Computed values

Crystal; System; Theory; Remark; Result
wurtzite Ga0.75Sc0.25N with compensating vacancies on 2.08% of the cation sites and compensating vacancies on 2.08% of the N sites; stress-free, one quasi-random Ga35Sc12N47 cell, single domain; r2SCAN; not checked against measurements; "piezoelectric tensor component e33 1.32 C/m²; piezoelectric tensor component e31 -0.36 C/m²; piezoelectric tensor component e15 -0.23 C/m²; e31,f -0.89 C/m²"
polar orthorhombic Hf0.5Zr0.5O2 (space group 29) with cation-site Mg at 3.12% and compensating O vacancies on 1.56% of the O sublattice; (001) film at -2% biaxial strain, one quasi-random Zr16Hf15MgO63 cell, single domain, axis 1 the long one and 3 along the polarization as counted from fluorite; LDA; "not checked against measurements; functionals disagree widely"; piezoelectric tensor component e33 -0.81 C/m²
GaN (wurtzite), Gd content 41.7% of cation sites; stress-free, one quasi-random Ga28Gd20N48 cell, single domain; HSE06; not checked against measurements; "piezoelectric tensor component e33 1.64 C/m²; piezoelectric tensor component e31 -0.57 C/m²; piezoelectric tensor component e15 -0.33 C/m²; e31,f -1.50 C/m²"
polar orthorhombic ZrO2 (space group 29) with cation-site Ba at 3.12% and compensating O vacancies on 1.56% of the O sublattice; (111) film at +2% biaxial strain, one quasi-random Zr31BaO63 cell, single domain, axis 1 the long one and 3 along the polarization as counted from fluorite; r2SCAN; not checked against measurements; "piezoelectric tensor component e33 -1.50 C/m²; piezoelectric tensor component e31 -2.96 C/m²; piezoelectric tensor component e32 -2.29 C/m²; piezoelectric tensor component e15 -0.55 C/m²; piezoelectric tensor component e24 0.57 C/m²"
wurtzite AlN with Mg on 16.7% of the cation sites and Hf on 16.7% of the cation sites; (0001) film at -3% biaxial strain, one quasi-random Al32Mg8Hf8N48 cell, single domain; PBEsol; not checked against measurements; "piezoelectric tensor component e33 1.53 C/m²; piezoelectric tensor component e31 -0.77 C/m²; piezoelectric tensor component e15 -0.55 C/m²; e31,f -1.41 C/m²"
wurtzite GaN with La on 16.7% of the cation sites; stress-free, one quasi-random Ga40La8N48 cell, single domain; LDA; not checked against measurements; "piezoelectric tensor component e33 1.03 C/m²; piezoelectric tensor component e31 -0.58 C/m²; piezoelectric tensor component e15 -0.49 C/m²; e31,f -0.97 C/m²"
polar orthorhombic Hf0.5Zr0.5O2 (space group 29) with cation-site Ni at 6.25% and compensating O vacancies on 3.12% of the O sublattice; stress-free, one quasi-random Hf15Zr15Ni2O62 cell, single domain, axis 1 the long one and 3 along the polarization as counted from fluorite; HSE06; not checked against measurements; "piezoelectric tensor component e33 -0.75 C/m²; piezoelectric tensor component e31 -1.14 C/m²; piezoelectric tensor component e32 -1.15 C/m²; piezoelectric tensor component e15 -0.13 C/m²; piezoelectric tensor component e24 0.59 C/m²"
w-Al0.67Sc0.33N with Mg at 6.25% of the metal sites and charge-balancing vacancies at 2.08% of the N sites; stress-free, one quasi-random Al29Sc16Mg3N47 cell, single domain; r2SCAN; not checked against measurements; "piezoelectric tensor component e33 2.56 C/m²; piezoelectric tensor component e31 -0.64 C/m²; piezoelectric tensor component e15 -0.24 C/m²; e31,f -2.33 C/m²"
polar orthorhombic HfO2 (space group 29) with cation-site La at 6.25% and compensating O vacancies on 1.56% of the O sublattice; (111) film at +1% biaxial strain, one quasi-random Hf30La2O63 cell, single domain, axis 1 the long one and 3 along the polarization as counted from fluorite; LDA; not checked against measurements; "piezoelectric tensor component e33 -1.40 C/m²; piezoelectric tensor component e31 -1.53 C/m²; piezoelectric tensor component e32 -1.46 C/m²; piezoelectric tensor component e15 -0.22 C/m²; piezoelectric tensor component e24 0.67 C/m²"
polar orthorhombic (Pca21) HfO2 with Ce on 6.25% of the cation sites; (111) film at +2% biaxial strain, one quasi-random Hf30Ce2O64 cell, single domain, axis 1 the long one and 3 along the polarization as counted from fluorite; r2SCAN+rVV10; not checked against measurements; "piezoelectric tensor component e33 -1.46 C/m²; piezoelectric tensor component e31 -2.43 C/m²; piezoelectric tensor component e32 -1.65 C/m²; piezoelectric tensor component e15 -0.39 C/m²; piezoelectric tensor component e24 0.63 C/m²"
wurtzite-type AlN with boron substituted on 4.17% and yttrium on 4.17% of the cation sites; stress-free, one quasi-random Al44B2Y2N48 cell, single domain; r2SCAN+rVV10; not checked against measurements; "piezoelectric tensor component e33 1.54 C/m²; piezoelectric tensor component e31 -0.59 C/m²; piezoelectric tensor component e15 -0.32 C/m²; e31,f -1.07 C/m²"
polar o-phase Hf0.5Zr0.5O2 (Pca2_1) doped with Mg on 3.12% of cation sites, with 1.56% of the O sites vacant for charge compensation and a further 3.12% vacant uncompensated; stress-free, one quasi-random Zr16Hf15MgO61 cell, single domain, axis 1 the long one and 3 along the polarization as counted from fluorite; r2SCAN+rVV10; not checked against measurements; "piezoelectric tensor component e33 -1.35 C/m²; piezoelectric tensor component e31 -0.92 C/m²; piezoelectric tensor component e32 -1.25 C/m²; piezoelectric tensor component e15 -0.02 C/m²; piezoelectric tensor component e24 0.88 C/m²"
polar orthorhombic ZrO2 (space group 29) with cation-site Al at 6.25% and compensating O vacancies on 1.56% of the O sublattice; (111) film at 0% biaxial strain, one quasi-random Zr30Al2O63 cell, single domain, axis 1 the long one and 3 along the polarization as counted from fluorite; LDA; "not checked against measurements; functionals disagree widely"; piezoelectric tensor component e33 -1.92 C/m²
Pca21-phase Hf0.5Zr0.5O2 with Nb on 12.5% and vacancies on 3.12% of the cation sites, the vacancies compensating the dopant charge; stress-free, one quasi-random Zr14Hf13Nb4O64 cell, single domain, axis 1 the long one and 3 along the polarization as counted from fluorite; HSE06; not checked against measurements; "piezoelectric tensor component e33 -1.79 C/m²; piezoelectric tensor component e31 -3.59 C/m²; piezoelectric tensor component e32 -2.36 C/m²; piezoelectric tensor component e15 -0.52 C/m²; piezoelectric tensor component e24 0.40 C/m²"
wurtzite-type Al0.75Sc0.25N with zinc substituted on 4.17% and zirconium on 4.17% of the cation sites; stress-free, one quasi-random Al32Sc12Zr2Zn2N48 cell, single domain; HSE06; not checked against measurements; "piezoelectric tensor component e33 2.38 C/m²; piezoelectric tensor component e31 -0.70 C/m²; piezoelectric tensor component e15 -0.28 C/m²; e31,f -2.06 C/m²"
polar Pca2₁ orthorhombic ZrO2; (011) film at +3% biaxial strain, single domain, axis 1 the long one and 3 along the polarization as counted from fluorite; LDA; not checked against measurements; "piezoelectric tensor component e33 -2.00 C/m²; piezoelectric tensor component e31 -2.73 C/m²; piezoelectric tensor component e32 -2.28 C/m²; piezoelectric tensor component e15 -0.51 C/m²; piezoelectric tensor component e24 0.70 C/m²"